DFT results

ScLiAs in P6_3/mmc, No. 194; r2SCAN meta-GGA; formation energy from the elements -1.01 eV/atom
InNa3O3 in P-1, No. 2; GGA-PBE; formation energy from the elements -1.40 eV/atom
ScCuEuTe3 in Cmcm, No. 63; r2SCAN+rVV10; formation energy from the elements -1.29 eV/atom
V2PbBa2O8 in R-3m, No. 166; r2SCAN meta-GGA; formation energy from the elements -2.76 eV/atom
LiBeF3 in Pbca; r2SCAN0; formation energy from the elements -3.48 eV/atom [expt.: LiBeF3 (phase not stated): formation enthalpy -394.55 kcal/mol (298 K)]
NiTlCl3 in Pm-3m, No. 221; r2SCAN+rVV10; formation energy from the elements -1.14 eV/atom
Sr3Al2C12 in P-6m2; r2SCAN+rVV10; formation energy from the elements -0.15 eV/atom
NbCoF6 in P-1, No. 2; r2SCAN+U; formation energy from the elements -2.92 eV/atom